Simulation summary

W<sub>2</sub>B (ditungsten boride) (I4/mcm, #140), Pb dopant on a W site, 6.25% Pb by r2SCAN meta-GGA → lattice constant a 5.624 Å, lattice constant c 4.773 Å, mean distance from the doped site to its 15 nearest neighbours 2.856 Å, change in volume per atom 2.251 %
rutile titania (P4<sub>2</sub>/mnm, #136) by HSE06 hybrid DFT → lattice constant a 4.581 Å, lattice constant c 2.944 Å, density 4.293 g/cm³, mean distance to the nearest neighbour 1.939 Å, mean distance from Ti to its 6 nearest neighbours 1.952 Å; vs experiment: a = 4.58 Å (rutile), density = 4260 kg/m³ (rutile, 298 K)